{"formula": "CuPt-ordered InP0.5As0.5", "sg": "No. 160", "xc": "MACE-MPA-0 (machine-learned potential)", "cell volume per atom [Å³ per atom]": 28.1}